Simulation summary

At the r²SCAN+rVV10 level, glassy Si48B27N25 (ρ = 2.576 g/cm³) (remark: a learned potential made the glass; this method failed its lab check; its conductivities tend to be low) shows a κ_AF(300 K) of 0.915 W/m-K and a thermal diffusivity a (T = 300 K) of 0.454 mm²/s.

According to r²SCAN+rVV10, glassy Hf0.72Si0.28O0.8N0.8 (remark: a learned potential made the glass; this method failed its lab check; its conductivities tend to be low) has a κ_AF(300 K) of 0.709 W/m-K and a thermal diffusivity a (T = 300 K) of 0.306 mm²/s.

According to r²SCAN+rVV10, glassy Si0.78Al0.22O0.515N0.916 (remark: a learned potential made the glass; this method failed its lab check; its conductivities tend to be low) has a κ_AF(300 K) of 1.26 W/m-K and a thermal diffusivity a (T = 300 K) of 0.610 mm²/s.

According to r²SCAN+rVV10, glassy 57.8HfO2·26.6SiO2·9.2Lu2O3·6.4Al2O3 (remark: a learned potential made the glass; this method failed its lab check; its conductivities tend to be low) has a κ_AF(300 K) of 0.651 W/m-K and a thermal diffusivity a (T = 300 K) of 0.286 mm²/s.

According to r²SCAN+rVV10, amorphous Al71Si16Ba8Sr5 oxide (remark: a learned potential made the glass; this method failed its lab check; its conductivities tend to be low) has a κ_AF(300 K) of 1.02 W/m-K and a thermal diffusivity a (T = 300 K) of 0.478 mm²/s.

According to r²SCAN+rVV10, glassy 54Al2O3·46La2O3 (remark: a learned potential made the glass; this method failed its lab check; its conductivities tend to be low) has a κ_AF(300 K) of 0.790 W/m-K and a thermal diffusivity a (T = 300 K) of 0.364 mm²/s.

According to r²SCAN+rVV10, amorphous Ti88Pb12 oxide (remark: a learned potential made the glass; this method failed its lab check; its conductivities tend to be low) has a κ_AF(300 K) of 1.02 W/m-K and a thermal diffusivity a (T = 300 K) of 0.403 mm²/s.

At the r²SCAN+rVV10 level, amorphous C57H25Si18 at 2.700 g/cm³ (remark: a learned potential made the glass; the glass is under strong stress; this method failed its lab check; its conductivities tend to be low) shows a κ_AF(300 K) of 1.15 W/m-K and a thermal diffusivity a (T = 300 K) of 0.542 mm²/s.

At the r²SCAN+rVV10 level, glassy Ge5As11Se84 (remark: a learned potential made the glass; this method failed its lab check; its conductivities tend to be low) shows a κ_AF(300 K) of 0.138 W/m-K and a thermal diffusivity a (T = 300 K) of 0.106 mm²/s.

At the r²SCAN+rVV10 level, amorphous Sn61In39 oxide (remark: a learned potential made the glass; this method failed its lab check; its conductivities tend to be low) shows a κ_AF(300 K) of 0.808 W/m-K and a thermal diffusivity a (T = 300 K) of 0.325 mm²/s.

At the r²SCAN+rVV10 level, glassy Si36N34H30 (ρ = 2.530 g/cm³) (remark: a learned potential made the glass; this method failed its lab check; its conductivities tend to be low) shows a κ_AF(300 K) of 0.950 W/m-K and a thermal diffusivity a (T = 300 K) of 0.473 mm²/s.

According to r²SCAN+rVV10, glassy Ge12Sb26Se13S49 (remark: a learned potential made the glass; this method failed its lab check; its conductivities tend to be low) has a κ_AF(300 K) of 0.169 W/m-K and a thermal diffusivity a (T = 300 K) of 0.127 mm²/s.

According to r²SCAN+rVV10, glassy Si0.94Sr0.06O0.48N0.974 (remark: a learned potential made the glass; this method failed its lab check; its conductivities tend to be low) has a κ_AF(300 K) of 1.10 W/m-K and a thermal diffusivity a (T = 300 K) of 0.569 mm²/s.

At the r²SCAN+rVV10 level, glassy Ge31As31S38 (remark: a learned potential made the glass; this method failed its lab check; its conductivities tend to be low) shows a κ_AF(300 K) of 0.215 W/m-K and a thermal diffusivity a (T = 300 K) of 0.142 mm²/s.

According to r²SCAN+rVV10, glassy P9Te40Se51 (remark: a learned potential made the glass; this method failed its lab check; its conductivities tend to be low) has a κ_AF(300 K) of 0.138 W/m-K and a thermal diffusivity a (T = 300 K) of 0.113 mm²/s.

According to r²SCAN+rVV10, glassy 44.4HfO2·25.4SiO2·24.3ZrO2·5.8Al2O3 (remark: a learned potential made the glass; this method failed its lab check; its conductivities tend to be low) has a κ_AF(300 K) of 0.765 W/m-K and a thermal diffusivity a (T = 300 K) of 0.328 mm²/s.

According to r²SCAN+rVV10, glassy Si17C45N23H15 (ρ = 3.127 g/cm³) (remark: a learned potential made the glass; the glass is under strong stress; the alloy has partly unmixed; this method failed its lab check; its conductivities tend to be low) has a κ_AF(300 K) of 1.49 W/m-K and a thermal diffusivity a (T = 300 K) of 0.689 mm²/s.

At the r²SCAN+rVV10 level, glassy 56.5Al2O3·38.7MgO·4.8La2O3 (remark: a learned potential made the glass; this method failed its lab check; its conductivities tend to be low) shows a κ_AF(300 K) of 1.33 W/m-K and a thermal diffusivity a (T = 300 K) of 0.544 mm²/s.

At the r²SCAN+rVV10 level, glassy B63N7H30 (ρ = 1.746 g/cm³) (remark: a learned potential made the glass; this method failed its lab check; its conductivities tend to be low) shows a κ_AF(300 K) of 0.751 W/m-K and a thermal diffusivity a (T = 300 K) of 0.351 mm²/s.

At the r²SCAN+rVV10 level, glassy 62.8SiO2·13.4B2O3·20.9CaO·2.9Al2O3 (remark: a learned potential made the glass; this method failed its lab check; its conductivities tend to be low) shows a κ_AF(300 K) of 0.764 W/m-K and a thermal diffusivity a (T = 300 K) of 0.421 mm²/s.

According to r²SCAN+rVV10, glassy Ge33As17Te50 (remark: a learned potential made the glass; this method failed its lab check; its conductivities tend to be low) has a κ_AF(300 K) of 0.144 W/m-K and a thermal diffusivity a (T = 300 K) of 0.114 mm²/s.

At the r²SCAN+rVV10 level, glassy 63.9In2O3·36.1ZnO (remark: a learned potential made the glass; this method failed its lab check; its conductivities tend to be low) shows a κ_AF(300 K) of 0.802 W/m-K and a thermal diffusivity a (T = 300 K) of 0.316 mm²/s.

At the r²SCAN+rVV10 level, glassy As7Te20S73 (remark: a learned potential made the glass; this method failed its lab check; its conductivities tend to be low) shows a κ_AF(300 K) of 0.149 W/m-K and a thermal diffusivity a (T = 300 K) of 0.113 mm²/s.

At the r²SCAN+rVV10 level, glassy Si18As19Sb5Se58 (remark: a learned potential made the glass; this method failed its lab check; its conductivities tend to be low) shows a κ_AF(300 K) of 0.137 W/m-K and a thermal diffusivity a (T = 300 K) of 0.109 mm²/s.

At the r²SCAN+rVV10 level, amorphous Ga22S30Se27Te21 (remark: a learned potential made the glass; this method failed its lab check; its conductivities tend to be low) shows a κ_AF(300 K) of 0.160 W/m-K and a thermal diffusivity a (T = 300 K) of 0.117 mm²/s.

According to r²SCAN+rVV10, glassy 47.1Ta2O5·52.9BaO (remark: a learned potential made the glass; this method failed its lab check; its conductivities tend to be low) has a κ_AF(300 K) of 0.507 W/m-K and a thermal diffusivity a (T = 300 K) of 0.254 mm²/s.

At the r²SCAN+rVV10 level, glassy Al0.79Zr0.21O1.07N0.357 (remark: a learned potential made the glass; this method failed its lab check; its conductivities tend to be low) shows a κ_AF(300 K) of 1.26 W/m-K and a thermal diffusivity a (T = 300 K) of 0.515 mm²/s.

According to r²SCAN+rVV10, amorphous Zr57Ta43 oxide (remark: a learned potential made the glass; this method failed its lab check; its conductivities tend to be low) has a κ_AF(300 K) of 0.861 W/m-K and a thermal diffusivity a (T = 300 K) of 0.356 mm²/s.

At the r²SCAN+rVV10 level, glassy Ga30Ge10Te44Se16 (remark: a learned potential made the glass; this method failed its lab check; its conductivities tend to be low) shows a κ_AF(300 K) of 0.163 W/m-K and a thermal diffusivity a (T = 300 K) of 0.127 mm²/s.

According to r²SCAN+rVV10, glassy 67ZrO2·5GeO2·28TeO2 (remark: a learned potential made the glass; this method failed its lab check; its conductivities tend to be low) has a κ_AF(300 K) of 0.799 W/m-K and a thermal diffusivity a (T = 300 K) of 0.347 mm²/s.

At the r²SCAN+rVV10 level, glassy 54.6Al2O3·31.9TiO2·13.4La2O3 (remark: a learned potential made the glass; this method failed its lab check; its conductivities tend to be low) shows a κ_AF(300 K) of 1.09 W/m-K and a thermal diffusivity a (T = 300 K) of 0.457 mm²/s.

At the r²SCAN+rVV10 level, glassy 71.6In2O3·11.9Al2O3·16.5SiO2 (remark: a learned potential made the glass; this method failed its lab check; its conductivities tend to be low) shows a κ_AF(300 K) of 0.725 W/m-K and a thermal diffusivity a (T = 300 K) of 0.301 mm²/s.